{"formula": "monoclinic LiAg2CeCl8", "sg": "P2/m, #10", "xc": "r2SCAN+rVV10", "site moments (Ag) [μB]": 0.21}
{"formula": "orthorhombic CrTaO4", "sg": "Cmmm, #65", "xc": "r2SCAN+U", "mean Bader charge (Cr) [e]": 1.94, "mean Bader charge (Ta) [e]": 3.05, "mean Bader charge (O) [e]": -1.25}